Computed values

wurtzite GaN with Li on 12.5% of the cation sites and P on 12.5% of the cation sites, stress-free, one quasi-random Ga36Li6P6N48 cell, single domain
functional: HSE06
remark: not checked against measurements
piezoelectric constant e33: 0.29 C/m²
piezoelectric constant e31: -0.31 C/m²
piezoelectric constant e15: -0.22 C/m²
piezoelectric constant e31,f of a clamped film: -0.39 C/m²

Pca2₁ Hf0.75Zr0.25O2 with an uncompensated oxygen-vacancy concentration of 6.25% of the O sublattice, stress-free, one Hf24Zr8O60 SQS, monodomain, 1 = long axis, 3 = polarization direction with fluorite as the nonpolar reference
functional: PBEsol
remark: not checked against measurements
piezoelectric constant e33: -1.77 C/m²
piezoelectric constant e31: -1.12 C/m²
piezoelectric constant e32: -1.35 C/m²
piezoelectric constant e15: -0.10 C/m²
piezoelectric constant e24: 0.67 C/m²

Zr-doped wurtzite Al0.75Sc0.25N with Zr on 6.25% of cation sites and charge-compensating vacancies on 2.08% of cation sites, (0001) film, equibiaxial strain +3%, one SQS realization (Al32Sc12Zr3N48), single polarization domain
functional: LDA
remark: not checked against measurements; functionals disagree widely
piezoelectric constant e33: 3.91 C/m²

Zn and Sn co-doped wurtzite GaN (16.7% and 16.7% of cation sites, respectively), σ = 0, monodomain, single SQS configuration, Ga32Zn8Sn8N48
functional: PBEsol
remark: not checked against measurements; the gap is narrow, which makes responses unsure
piezoelectric constant e33: 0.90 C/m²
piezoelectric constant e31: -0.48 C/m²
piezoelectric constant e15: -0.32 C/m²
piezoelectric constant e31,f of a clamped film: -0.74 C/m²

polar o-ZrO2 with 6.25% of the cations replaced by Ce, ε_biax = +3%, (001) film, one Zr30Ce2O64 SQS, monodomain, axes: 1 long, 3 along P (P = 0 in fluorite)
functional: LDA
remark: not checked against measurements
piezoelectric constant e33: -2.70 C/m²
piezoelectric constant e31: -2.91 C/m²
piezoelectric constant e32: -2.21 C/m²
piezoelectric constant e15: -0.55 C/m²
piezoelectric constant e24: 0.52 C/m²

wurtzite AlN with Hf on 4.17% of the cation sites and C on 4.17% of the anion sites, stress-free, one quasi-random Al46Hf2C2N46 cell, single domain
functional: PBEsol
remark: not checked against measurements
piezoelectric constant e33: 2.06 C/m²
piezoelectric constant e31: -0.72 C/m²
piezoelectric constant e15: -0.30 C/m²
piezoelectric constant e31,f of a clamped film: -1.41 C/m²

polar orthorhombic (Pca21) ZrO2 with K on 6.25% of the cation sites and compensating vacancies on 4.69% of the O sites, stress-free, one quasi-random Zr30K2O61 cell, single domain, axis 1 the long one and 3 along the polarization as counted from fluorite
functional: r2SCAN
remark: not checked against measurements; a more distorted form of the stress-free polar phase is lower
piezoelectric constant e33: -1.05 C/m²
piezoelectric constant e31: -1.43 C/m²
piezoelectric constant e32: -1.84 C/m²
piezoelectric constant e15: -0.25 C/m²
piezoelectric constant e24: 0.51 C/m²

wurtzite GaN containing 8.33 at.% indium relative to total cations, (0001) film, equibiaxial strain +3%, one SQS realization (Ga44In4N48), single polarization domain
functional: r2SCAN
remark: not checked against measurements
piezoelectric constant e33: 1.15 C/m²
piezoelectric constant e31: -0.14 C/m²
piezoelectric constant e15: -0.13 C/m²
piezoelectric constant e31,f of a clamped film: -0.44 C/m²

Zn and W co-doped wurtzite GaN (6.25% and 2.08% of cation sites, respectively), σ = 0, monodomain, single SQS configuration, Ga44Zn3WN48
functional: r2SCAN+rVV10
remark: not checked against measurements
piezoelectric constant e33: 0.78 C/m²
piezoelectric constant e31: -0.45 C/m²
piezoelectric constant e15: -0.29 C/m²
piezoelectric constant e31,f of a clamped film: -0.65 C/m²

Pca2₁ Hf0.5Zr0.5O2 with Sc on 12.5% and Ta on 12.5% of the cation sites, stress-free, one Hf12Zr12Sc4Ta4O64 SQS, monodomain, 1 = long axis, 3 = polarization direction with fluorite as the nonpolar reference
functional: HSE06
remark: not checked against measurements
piezoelectric constant e33: -1.44 C/m²
piezoelectric constant e31: -2.44 C/m²
piezoelectric constant e32: -1.70 C/m²
piezoelectric constant e15: -0.44 C/m²
piezoelectric constant e24: 0.54 C/m²

Pca2₁ ZrO2 with Sc on 12.5% and Ta on 12.5% of the cation sites, stress-free, one Zr24Sc4Ta4O64 SQS, monodomain, 1 = long axis, 3 = polarization direction with fluorite as the nonpolar reference
functional: PBEsol
remark: not checked against measurements
piezoelectric constant e33: -1.54 C/m²
piezoelectric constant e31: -1.92 C/m²
piezoelectric constant e32: -1.81 C/m²
piezoelectric constant e15: -0.34 C/m²
piezoelectric constant e24: 0.75 C/m²

Li and Ta co-doped wurtzite GaN (12.5% and 12.5% of cation sites, respectively), σ = 0, monodomain, single SQS configuration, Ga36Li6Ta6N48
functional: r2SCAN
remark: not checked against measurements; functionals disagree widely
piezoelectric constant e33: -0.43 C/m²

polar orthorhombic (Pca21) ZrO2 with La on 6.25% of the cation sites and compensating vacancies on 1.56% of the O sites, (001) film at -1% biaxial strain, one quasi-random Zr30La2O63 cell, single domain, axis 1 the long one and 3 along the polarization as counted from fluorite
functional: PBEsol
remark: not checked against measurements
piezoelectric constant e33: -1.32 C/m²
piezoelectric constant e31: -1.05 C/m²
piezoelectric constant e32: -1.78 C/m²
piezoelectric constant e15: -0.16 C/m²
piezoelectric constant e24: 0.80 C/m²

wurtzite AlN with In on 33.3% of the cation sites, (0001) film at -2% biaxial strain, one quasi-random Al32In16N48 cell, single domain
functional: r2SCAN+rVV10
remark: not checked against measurements
piezoelectric constant e33: 1.00 C/m²
piezoelectric constant e31: -0.72 C/m²
piezoelectric constant e15: -0.52 C/m²
piezoelectric constant e31,f of a clamped film: -1.01 C/m²

wurtzite AlN with Ga on 12.5% of the cation sites and Lu on 12.5% of the cation sites, stress-free, one quasi-random Al36Ga6Lu6N48 cell, single domain
functional: r2SCAN+rVV10
remark: not checked against measurements
piezoelectric constant e33: 1.61 C/m²
piezoelectric constant e31: -0.62 C/m²
piezoelectric constant e15: -0.33 C/m²
piezoelectric constant e31,f of a clamped film: -1.23 C/m²

HfO2 (Pca2₁), biaxially strained (0%) (101) film, monodomain state, direction 1 the long axis and direction 3 the polar axis, with P measured from fluorite
functional: PBEsol
remark: not checked against measurements
piezoelectric constant e33: -1.34 C/m²
piezoelectric constant e31: -1.53 C/m²
piezoelectric constant e32: -1.40 C/m²
piezoelectric constant e15: -0.23 C/m²
piezoelectric constant e24: 0.68 C/m²